Computed values

At the r2SCAN+rVV10 level, the (10-18) surface of Sc5ZrN4 (P63/mmc) shows a surface energy per unit area of 2.18 J/m^2.
According to r2SCAN+rVV10, the (01-18) surface of Ba3SiO (R-3c) has a surface energy per unit area of 0.69 J/m^2.
At the r2SCAN level, the (210) surface of MgTiOsIr (F-43m) shows a surface energy per unit area of 2.57 J/m^2.
At the r2SCAN level, the (1 1 1) surface of O5SrV2 (Pmmn) shows a surface energy per unit area of 0.84 J/m^2.